Calculated properties

Compound, Space group, Case, Functional, Remark, Result, measured
trigonal MgCdSSe, P3m1, -, PBE, -, volumetric mass density 3.919 g/cc; average nearest-neighbor distance 2.551 angstrom; a 4.206 angstrom; c-axis length 6.854 angstrom; average of the 4 shortest interatomic distances from the Mg site 2.540 angstrom, -
NaLaGe2O6, I-42m, -, PBEsol, -, volumetric mass density 6.282 g/cc; average nearest-neighbor distance 2.010 angstrom; a 5.278 angstrom; c-axis length 7.651 angstrom; average of the 6 shortest interatomic distances from the Ge site 1.900 angstrom, -
cubic Na3SbSe4, I-43m, +1% biaxial strain in the (001) plane, PBEsol, -, volumetric mass density 4.091 g/cc; average nearest-neighbor distance 2.710 angstrom; shortest Sb nearest-neighbour distance 2.502 angstrom; longest Sb bond length in the first coordination shell 2.502 angstrom; strain perpendicular to the (001) plane -0.772 %, -
monoclinic B6N5As, Cm, -, r2SCAN, -, volumetric mass density 4.099 g/cc; average nearest-neighbor distance 1.606 angstrom; a 10.08 angstrom; lattice parameter b 2.687 angstrom; c-axis length 6.533 angstrom; β (conventional cell) 106.2 deg, -
tetragonal HgCuI4, P-4m2, -, PBE+D3(BJ), -, volumetric mass density 5.976 g/cc; average nearest-neighbor distance 2.701 angstrom; a 4.191 angstrom; c-axis length 12.21 angstrom; average of the 4 shortest interatomic distances from the Cu site 2.574 angstrom, -
orthorhombic NbTiSi2, Pmm2, -, PBEsol, -, volumetric mass density 5.513 g/cc; average nearest-neighbor distance 2.587 angstrom; a 3.526 angstrom; lattice parameter b 3.772 angstrom; c-axis length 4.461 angstrom; average of the 12 shortest interatomic distances from the Nb site 2.785 angstrom, -
cubic Pb2CoTeO6, Fm-3m, +2% biaxial strain in the (001) plane, PBE, not the ground state, volumetric mass density 8.661 g/cc; average nearest-neighbor distance 2.142 angstrom; shortest Pb nearest-neighbour distance 2.851 angstrom; longest Pb bond length in the first coordination shell 2.913 angstrom; strain perpendicular to the (001) plane -2.537 %, "unstrained Pb2CoTeO6 (cubic, Fm-3m): density = 8.994 g/cm³ (single crystal, X-ray density from cell)"
Ba2SnTiO6, Fm-3m, -, PBE, -, volumetric mass density 6.477 g/cc; average nearest-neighbor distance 2.187 angstrom; a 8.198 angstrom; average of the 6 shortest interatomic distances from the Sn site 2.103 angstrom, -
HfZrTiTe6, P3m1, -, PBE+D3(BJ), -, volumetric mass density 7.330 g/cc; average nearest-neighbor distance 2.836 angstrom; a 3.816 angstrom; c-axis length 19.46 angstrom; average of the 3 shortest interatomic distances from the Te site 2.836 angstrom, -
orthorhombic PtAgW2, Pmm2, -, r2SCAN, -, volumetric mass density 17.71 g/cc; average nearest-neighbor distance 2.734 angstrom; a 2.739 angstrom; lattice parameter b 4.542 angstrom; c-axis length 5.053 angstrom; average of the 12 shortest interatomic distances from the Ag site 2.818 angstrom, -
hexagonal YGaN2, P-6m2, -, PBEsol, -, volumetric mass density 5.428 g/cc; average nearest-neighbor distance 2.167 angstrom; a 3.754 angstrom; c-axis length 4.678 angstrom; average of the 3 shortest interatomic distances from the Y site 2.167 angstrom, -
hexagonal NiAgFe6, P-6m2, -, PBEsol, -, volumetric mass density 9.163 g/cc; average nearest-neighbor distance 2.434 angstrom; a 5.089 angstrom; c-axis length 4.053 angstrom; average of the 12 shortest interatomic distances from the Fe site 2.517 angstrom, -
YGaAlN3, Amm2, -, PBEsol, -, volumetric mass density 5.479 g/cc; average nearest-neighbor distance 2.060 angstrom; a 4.349 angstrom; lattice parameter b 4.485 angstrom; c-axis length 14.15 angstrom; mean radius of the first coordination shell around the gallium site 2.187 angstrom, -
monoclinic TiWS3Se, Cm, -, PBE+D3(BJ), -, volumetric mass density 6.205 g/cc; average nearest-neighbor distance 2.422 angstrom; a 23.80 angstrom; lattice parameter b 3.230 angstrom; c-axis length 5.680 angstrom; β (conventional cell) 94.02 deg, -
LuS, F-43m, -, PBEsol, -, volumetric mass density 6.739 g/cc; average nearest-neighbor distance 2.549 angstrom; a 5.887 angstrom; minimum nearest-neighbour distance for Lu 2.549 angstrom, -
LiFe6P4, P-6m2, -, PBE, -, volumetric mass density 6.185 g/cc; average nearest-neighbor distance 2.279 angstrom; a 6.798 angstrom; c-axis length 3.126 angstrom; mean radius of the first coordination shell around the iron site 2.423 angstrom, -
orthorhombic Ga2SbP2As, Imm2, -, PBEsol, -, volumetric mass density 4.936 g/cc; average nearest-neighbor distance 2.443 angstrom; a 3.875 angstrom; lattice parameter b 14.10 angstrom; c-axis length 4.902 angstrom; average of the 4 shortest interatomic distances from the Sb site 2.679 angstrom, -
trigonal Ga2InSb3, P3m1, -, PBEsol, -, volumetric mass density 5.626 g/cc; average nearest-neighbor distance 2.671 angstrom; a 4.414 angstrom; c-axis length 10.84 angstrom; average of the 4 shortest interatomic distances from the Sb site 2.707 angstrom, -
orthorhombic ordered PbS0.5Se0.5, Pmmn, at 1.5 GPa, rVV10, -, volumetric mass density 7.751 g/cc; average nearest-neighbor distance 2.991 angstrom; average of the 3 shortest interatomic distances from the Pb site 3.022 angstrom, -
4H-SiC, -, started as P63mc (form 1), PBEsol, -, volumetric mass density 3.223 g/cc; average nearest-neighbor distance 1.884 angstrom; a 3.078 angstrom; c-axis length 10.07 angstrom; minimum nearest-neighbour distance for Si 1.883 angstrom, "density = 3.2 g/cm³ (4H), a = 3.079, c = 10.073 Å (4H)"
Nb2S3Se, P-6m2, P-6m2 order with 20% unlike pairs, PBE+D3(BJ), -, volumetric mass density 5.174 g/cc; average nearest-neighbor distance 2.486 angstrom; a 3.334 angstrom; c-axis length 24.07 angstrom, -
TiGe3O8, Immm, -, PBE, -, volumetric mass density 5.441 g/cc; average nearest-neighbor distance 1.910 angstrom; a 5.863 angstrom; lattice parameter b 6.386 angstrom; c-axis length 6.419 angstrom; average of the 6 shortest interatomic distances from the Ge site 1.925 angstrom, -
monoclinic MgPd2Sr2, C2/c, -, r2SCAN, -, volumetric mass density 5.313 g/cc; average nearest-neighbor distance 2.915 angstrom; a 10.52 angstrom; lattice parameter b 6.094 angstrom; c-axis length 8.258 angstrom; β (conventional cell) 103.1 deg, -
rhombohedral InGaO3, R-3c, -, r2SCAN, -, volumetric mass density 7.201 g/cc; average nearest-neighbor distance 1.994 angstrom; a 5.311 angstrom; c-axis length 13.17 angstrom; average of the 6 shortest interatomic distances from the Ga site 1.978 angstrom, -